| crystal | case | functional | remark | C_Q(¹⁷O) [MHz] |
|---|---|---|---|---|
| amorphous InGaZnO4 | O atom (bonded to 2 In and 2 Zn; 2.94 Å from the defect) at an O vacancy (charge 0; the missing O was bonded to 1 In, 1 Ga and 1 Zn; nearest metals In at 1.8 Å, Zn at 1.9 Å, Ga at 2.3 Å, In at 2.9 Å and In at 3.5 Å) | LAK on r2SCAN geometries | such values missed their lab check; a learned potential made the glass | -2.55 |